Computed values

## AlAs (F-43m) at 6.25% Ge occupancy of the As site (1.4×10²¹ Ge atoms per cm³), periodic charge-neutral doping, pristine r2SCAN lattice constants, SOC not included
LAK on r²SCAN geometries results
remark: the same calculation in HSE06 missed its lab check
computed Eg(doped) − Eg(undoped), taken between host-like band edges: -0.221 eV

## Ge (Fd-3m), ordered alloy with O on 1 of 16 Ge sites, neutral Ge15O cell of symmetry Imm2, in shear on (111) along [11-2], other stresses relaxed
PBEsol results
remark: the cell distorts with no load, and only one orientation of that was followed
τ_true at shear strain γ = 21%: 3.47 GPa
τ_true at shear strain γ = 22.8%: 3.38 GPa
τ_true at shear strain γ = 24.5%: 2.65 GPa